| Formula | Space group | Case | Method | Remark | Result |
|---|---|---|---|---|---|
| double perovskite ScSr2SbO6 | P21/c, no. 14 | Co incorporated on the Sc sublattice (Co_Sc) | r²SCAN with HSE06 band edges | further charges may be stable | trap level Et − Ev (4+/2+) 0.10 eV; trap level Et − Ev (2+/+) 0.67 eV |
| hexagonal FeNb6As2 | P-62m, no. 189 | - | r²SCAN + SOC | - | μ_orb of Fe (spins ∥ c) 0.026 Bohr magnetons; orbital magnetic moment of iron with spins along the a axis 0.025 Bohr magnetons |
| monoclinic HgMgSe2 | P21/m, no. 11 | - | r²SCAN+rVV10 | - | magnitude of CQ(Hg) 514 MHz; highest ν_NQR(Hg) 278 MHz |
| NiAs2O | C2/m | - | r2SCAN meta-GGA | - | calculated bandgap 0.0 eV |
| double perovskite MgLa2GeO6 | - | Ca incorporated on the La sublattice (Ca_La), optimal growth conditions for forming the defect | r²SCAN with HSE06 band edges | - | formation energy E_f of the defect with charge 0 for a Fermi level at the top of the valence band 1.74 eV |
| Mg2Zn3SeS4 | I-4m2 | - | r2SCAN meta-GGA | - | vibrational free energy F_vib at T = 298 K -5 meV/atom |
| monoclinic NpAcNa2Cl8 | P2/m, no. 10 | - | r²SCAN+rVV10 | - | calculated SOC-corrected band gap 1.67 eV |
| orthorhombic Ir3Co7 | Amm2, no. 38 | - | r²SCAN + SOC | - | magnetocrystalline anisotropy K 0.75 MJ/m³; magnetic anisotropy ΔE 0.080 meV per magnetic atom; μ₀H_a 1.3 T; magnetic hardness parameter √(K/(μ₀M_s²)) 0.66; theoretical limit of the magnetic energy product (BH)_max 427 kJ/m³ |
| tetragonal PtPd2 | I4/mmm, no. 139 | - | r²SCAN + SOC | - | magnetocrystalline anisotropy K 0.51 MJ/m³; magnetic anisotropy ΔE 0.048 meV per magnetic atom |
| LaCoIrSn2 | P4/nmm | - | r2SCAN meta-GGA | - | magnitude of CQ(Co) 14.3 MHz; highest ν_NQR(Co) 2.90 MHz; EFG tensor eigenvalue Vzz for Ir 3.37 ×10²¹ V/m²; η of the EFG at Ir 0.86; magnitude of CQ(Ir) 66.5 MHz; highest ν_NQR(Ir) 37.1 MHz |
| tetragonal AuYBa | P4/nmm, no. 129 | - | r2SCAN meta-GGA | - | electronic DOS g(EF) 1.06 per eV per atom; unenhanced Sommerfeld coefficient γ 7.47 mJ/(mol K²) |
| ThOsH6 | R-3m | - | r2SCAN meta-GGA | - | EFG tensor eigenvalue Vzz for Os -2.50 ×10²¹ V/m²; η of the EFG at Os 0.00 |